1. Bi5SbS4Te5 (#8), Bi-site Ge (site 2 of 5), 20% Ge substitution: r2SCAN+D3(BJ) lattice constant a 19.68 angstrom, b lattice parameter 4.161 angstrom, lattice parameter c 14.09 angstrom, mean distance between the dopant and its 6 nearest neighbours 2.922 angstrom, ΔV_atom/V_atom -4.602 %
2. Ti4Ni7Ge6 (Im-3m): r²SCAN near-Fermi-level density of states (DOS, window half-width ≈ 0.4 eV) 0.871 states/eV per atom
3. RbNbCl6 (#166), Rb-site Cs, 25% Cs substitution: HSE06 calculated max. energy gap near E_F 3.269 eV, calculated electronic gap between occupied and empty levels 3.269 eV
4. lutetium disilicate (#14), (010) surface, film 15.9 angstroms in thickness: PBEsol specific surface energy 1.12 J/m²
5. TaSnS2Se2 (#164), neutral vacant Se site, 24 atoms/cell: optB88-vdW near-Fermi-level density of states (DOS, window half-width ≈ 0.4 eV) 0.262 states/eV per atom
6. Ta5Mo4 (#164), Ta-site Nb (site 3 of 3), substitution level 1/20: r²SCAN substitution energy 0.04 eV
7. Hf3TaS7Se (#156), neutral vacant Hf site (site 3 of 3), 36-atom host supercell, chemical potentials taken from the elemental phases: LDA (remark: doubtful: it includes the strain energy of another functional's geometry) defect formation energy 6.88 eV
8. TlSe-type In0.5Ga0.5Te (#140): N12 calculated electronic gap between occupied and empty levels 0.000 eV
9. Hf6C3N2O (#12): r2SCAN-L near-Fermi-level density of states (DOS, window half-width ≈ 0.4 eV) 0.235 states/eV per atom
10. palmierite-type Ba3Nb2O8 (R-3m), Er substituting for Nb, 1 in 4: HSE06 calculated electronic gap between occupied and empty levels 0.969 eV, net spin magnetization integrated over the cell 5 μ_B, maximum atom-resolved spin moment 3.063 μ_B
11. Mg3Pb3P2TeO14 (#150), P-site Ge, substitution level 1/4: SCAN (remark: doubtful: the moment doesn't fit the electron count, so bands are partly filled on this k-mesh) net spin magnetization integrated over the cell 0.842 μ_B, maximum atom-resolved spin moment 0.084 μ_B
12. cubic gallium(III) nitride, Ga-site Pt, substitution level 1/27: DD-r2SCANH calculated max. energy gap near E_F 2.124 eV, calculated electronic gap between occupied and empty levels 2.124 eV, net spin magnetization integrated over the cell 3 μ_B, maximum atom-resolved spin moment 1.216 μ_B; vs experimental value: undoped GaN (zincblende, F-43m): band gap 3.3 eV (0 K, direct)
13. Li2O (Fm-3m), (110) surface, 14.6 Å film: r²SCAN specific surface energy 1.09 J/m²
14. Sr2Pt3PdAl4 (#115), neutral vacant Pt site (4-fold site), 30 atoms/cell: TASK near-Fermi-level density of states (DOS, window half-width ≈ 0.4 eV) 0.402 states/eV per atom
15. TiTaWMo (F-43m): r2SCAN-L near-Fermi-level density of states (DOS, window half-width ≈ 0.4 eV) 1.227 states/eV per atom
16. Cu2Al2Se2TeS (#1): HSE06 calculated band-gap energy 2.18 eV
17. Ca2LaBiO6 (R-3), (11-20) surface, 12.0 Å film: HISS+SOC conduction band minimum below the vacuum level 3.09 eV
18. PbRu2TiO6 (#146), Pb-site Bi, substitution level 1/4: HSE06 near-Fermi-level density of states (DOS, window half-width ≈ 0.4 eV) 0.037 states/eV per atom, spin polarization around the Fermi energy -97.13 %, net spin magnetization integrated over the cell 7 μ_B, maximum atom-resolved spin moment 0.710 μ_B
19. TiCu3O4 (#8), (010) surface, film 5.9 angstroms in thickness: HISS calculated min. direct gap 0.152 eV
20. Ir2CuAl4 (R-3m), neutral Cu vacancy, 49-atom cell: HSE12 near-Fermi-level density of states (DOS, window half-width ≈ 0.4 eV) 0.204 states/eV per atom
21. NaPoSe2 (#141), (101) surface, film 5.3 angstroms in thickness: r²SCAN mean nearest-neighbour (NN) spacing 2.772 angstrom, geometric slab thickness excluding atomic radii 3.893 angstrom, minimum nearest-neighbour distance 2.646 angstrom
22. MgHgZn2Te4 (I-42m): HSE06 V/N 31.6 Å³/atom
23. Ti5CrRh4 (P4/mmm): PBEsol V/N 14.2 Å³/atom
24. LaCuSe2 (#14), Se-site Sb (3-fold site), substitution level 1/16: r2SCAN+D3(BJ) calculated max. energy gap near E_F 0.956 eV, calculated electronic gap between occupied and empty levels 0.000 eV
25. antifluorite dipotassium polonide, (111) surface, film 4.8 angstroms in thickness: PET-MAD-S 1.6 (machine-learned potential) specific surface energy 0.18 J/m²
26. Mg4ZrTiO8 (P-1): rigid-ion Morse (force field) Hill-averaged shear modulus G_H 42.48 GPa, modulus of elasticity (Hill average) 116.4 GPa, max. Γ phonon freq. (computed cell) 831.4 cm⁻¹, Mg2ZrO4–Mg2TiO4 mixing energy (C2/m endmembers as reference) 6.388 meV per atom, Hill-averaged Poisson ratio 0.370, isotropic aggregate V_P 7.732 km/s
27. MgCdSSe (P4/mmm): HISS calculated min. direct gap 2.433 eV
28. Cs2NiPo2 (#71): HSE06 calculated band-gap energy 1.20 eV
29. BaCuSi (#187), (11-20) surface, film 12.3 angstroms in thickness: HSE06 near-Fermi-level density of states (DOS, window half-width ≈ 0.2 eV) 0.583 states/eV per atom
30. TiNbC (#160), neutral vacant Ti site (site 1 of 2), 24-atom host supercell, chemical potentials taken from the elemental phases: PBEsol defect formation energy 4.37 eV
31. Ag3SiTe4 (I-42m): TM near-Fermi-level density of states (DOS, window half-width ≈ 0.2 eV) 0.666 states/eV per atom
32. HfSnSe2Te2 (#12), (100) surface, film 18.6 angstroms in thickness: WC (remark: doubtful: it includes the strain energy of another functional's geometry) specific surface energy 0.06 J/m²